clean Ge(111) 2×2 surface with Ge adatoms, reaction H2S(g) → SH* + H* (dissociative adsorption; SH goes to the Ge adatom and H to the Ge rest atom) at an adatom and the nearest rest atom (bare Ge and bare Ge), cell cross-section 1.66 nm² parallel to the surface by r2SCAN+rVV10 => transition-state interatomic distance of the S–Ge bond made in the reaction 2.57 Å, transition-state interatomic distance of the H–Ge bond made in the reaction 1.91 Å, transition-state interatomic distance of the S–H bond broken in the reaction 1.59 Å, lower limit of the transition-state imaginary frequency 371 cm^-1